Simulation summary

According to DFT-PBEsol, Co$_{2}$InGe$_{2}$ in P$\bar{3}$m1 (remark: without LO-TO splitting) has a highest zone-center phonon frequency of 323 cm-1.
According to Stillinger-Weber (force field), Cd3ZnS3Te in R3m has a lowest optical phonon at the zone centre (negative if imaginary) of 104.1 cm⁻¹.
At the vdW-DF-cx level, CaNiCu$_{2}$ in R3m shows a formation energy of -0.02 eV/atom.
At the PET-OMat-S (machine-learned potential) level, L12 Mn$_{3}$Pt in Pm$\bar{3}$m ([110] axis strained uniaxially by +1.2%) (remark: doubtful: the cells may differ in a second way, such as a distortion that only some of them made, so their differences needn't come from the stated change; without LO-TO splitting) shows a highest zone-center phonon frequency of 232 cm-1.
At the hybrid DFT (HSE06) level, ZrNbSiC in P$\bar{6}$m2 shows a density of states within about 0.2 eV of the Fermi level of 0.399 states/eV per atom.
At the mTASK level, SrLiBi in P63/mmc shows a mean electron effective mass of 0.41 m_e.
At the rSCAN level, vanadium tetraphosphide in C2/m (remark: doubtful: it includes the strain energy of another functional's geometry) shows a formation energy of -0.39 eV/atom.
According to DFT-PBEsol, Na$_{2}$LiTlCl$_{6}$ in Fm$\bar{3}$m has a volume of 25.4 Å³/atom.